According to PET-MAD-S 1.6 (machine-learned potential), In₃Al₄P₄As₃ (#160) has a ΔE_f of -0.51 eV/atom.
At the LDA level, In₇AlAs₈ (#216) shows a ΔE_f of -0.23 eV/atom.